Simulation summary

crystal, case, functional, remark, result
clean ruthenium (0001) surface, "RuO4 adsorbed on a full inhibitor layer of 1,2,4-triazole (bound by triazole → C2H3N3*; 3.8 per nm²), 10 Pa gas pressure, 1.57 nm² cell", transition-state theory on r2SCAN+rVV10, not checked against measurements; with estimated vibrations, "log10 of the equilibrium fractional coverage by the intact molecule at 250 °C, ignoring reactions 0.0"
"amorphous Si₃N₄, surface groups: 4.3 NH₂/nm² + 4.3 NH/nm²", "tricarbonyl(trimethylenemethane)ruthenium adsorbed on a full inhibitor layer of acetylacetone (enol) (bound by Hacac + NH2* → C5H7O2* + NH3; 3.4 per nm²), 10 Pa gas pressure, 1.16 nm² cell", transition-state theory on HSE06-D3(BJ)//r2SCAN+rVV10, not checked against measurements; one patch of a glass that a learned potential made; the slab has a lower form; with estimated vibrations, "log10 of the equilibrium fractional coverage by the intact molecule at 250 °C, ignoring reactions -9.7"
amorphous HfO₂ surface with an OH density of 6.7 nm⁻², "HfCl4 adsorbed on a full inhibitor layer of 2,2,6,6-tetramethyl-3,5-heptanedione (enol) (bound by Hthd + OH* → C11H19O2* + H2O; 1.7 per nm²), 10 Pa gas pressure, 1.19 nm² cell", transition-state theory on ωB97M-V//r2SCAN+rVV10, not checked against measurements; one patch of a glass that a learned potential made; with estimated vibrations, "log10 of the equilibrium fractional coverage by the intact molecule at 250 °C, ignoring reactions -8.2"
clean molybdenum (110) surface, "MoO2Cl2 adsorbed on a full inhibitor layer of (diethylamino)trimethylsilane (bound by SiMe3(NEt2) → C4H10N* + SiC3H9*; 1.3 per nm²), less one molecule per cell,, 10 Pa gas pressure, 1.54 nm² cell", transition-state theory on rev-vdW-DF2//r2SCAN+rVV10, not checked against measurements; with estimated vibrations, "log10 of the equilibrium fractional coverage by the intact molecule at 400 °C, ignoring reactions 0.0"
clean C54-TiSi₂(001) surface, "aniline adsorbed, 10 Pa gas pressure, 1.57 nm² cell", transition-state theory on r2SCAN+rVV10, not checked against measurements; includes a rearrangement of the surface; the slab has a lower form, "log10 of the equilibrium fractional coverage by the intact molecule at 250 °C, ignoring reactions 0.0"
amorphous SiO₂ surface with an OH density of 4.1 nm⁻², "GeCl4 adsorbed, 10 Pa gas pressure, 1.45 nm² cell", transition-state theory on ωB97M-V//r2SCAN+rVV10, not checked against measurements; one patch of a glass that a learned potential made; the reference surface relaxed to a lower form; the slab has a lower form, "log10 of the equilibrium fractional coverage by the intact molecule at 250 °C, ignoring reactions -6.7"
clean TiN(100) surface, "(2,4-dimethylpentadienyl)(ethylcyclopentadienyl)ruthenium adsorbed on a full inhibitor layer of butanal (bound by butanal → C4H7O* + ½ H2; 5.6 per nm²), 10 Pa gas pressure, 1.78 nm² cell", transition-state theory on r2SCAN+rVV10, not checked against measurements; with estimated vibrations, "log10 of the equilibrium fractional coverage by the intact molecule at 250 °C, ignoring reactions -10.3"
amorphous Al₂O₃ surface with an OH density of 7.2 nm⁻², "tetrakis(tert-butoxo)hafnium adsorbed, 10 Pa gas pressure, 2.22 nm² cell", transition-state theory on HSE06-D3(BJ)//r2SCAN+rVV10, not checked against measurements; includes a surface proton's move; one patch of a glass that a learned potential made; the slab has a lower form, "log10 of the equilibrium fractional coverage by the intact molecule at 250 °C, ignoring reactions -1.4"
amorphous TiO2 with 4.1 OH per nm², "tricarbonyl(cycloheptatriene)molybdenum adsorbed, 1.46 nm² cell, gas at 10 Pa", transition-state theory on ωB97M-V//r2SCAN+rVV10, not checked against measurements; one patch of a glass that a learned potential made, "log10 of the equilibrium fractional coverage by the intact molecule at 250 °C, ignoring reactions -4.8"
bare W(110), "Mo(CO)6 adsorbed on a full inhibitor layer of 1,3-dimethylimidazol-2-ylidene (bound by IMe → C5H7N2* + ½ H2; 3.4 per nm²), less one molecule per cell,, 1.48 nm² cell, gas at 10 Pa", transition-state theory on rev-vdW-DF2//r2SCAN+rVV10, not checked against measurements; the adsorbed molecule has taken so much charge that it has all but reacted; with estimated vibrations, "log10 of the equilibrium fractional coverage by the intact molecule at 250 °C, ignoring reactions 0.0"
bare Cu(110), "butanethiol adsorbed, 1.08 nm² cell, gas at 10 Pa", transition-state theory on r2SCAN+rVV10, -, "log10 of the equilibrium fractional coverage by the intact molecule at 250 °C, ignoring reactions -0.6"